First-principles data

Rb2Na2CmO4 [C2/m]; r2SCAN shifted to the HSE06 gap; computed offset of the absorption onset above the band gap: 0.04 eV; optical absorption edge at 10 μm⁻¹ (direct transitions only): 2.94 eV; optical absorption coefficient for vertical transitions at a wavelength of 589 nm: 0.73 per μm; maximum theoretical PV efficiency for a 0.5-micrometer-thick absorber (direct absorption only): 22.9 %